DFT results

Ni2 Ta1 Te2 in Pnma | phonons alone in r2SCAN, at 300 K | electron mean free path λ at 300 K (r2SCAN): 4.1 nm